Simulation summary

1. TaB2 (tantalum diboride) [I4_1/amd]: DFT (LDA) electronic density of states near the Fermi level (within about 0.2 eV) 0.302 states/eV per atom
2. Tm2In [P6_3/mmc], external pressure of 3 GPa: DFT-PBEsol (remark: doubtful) electronic density of states near the Fermi level (within about 0.2 eV) 5.929 states/eV per atom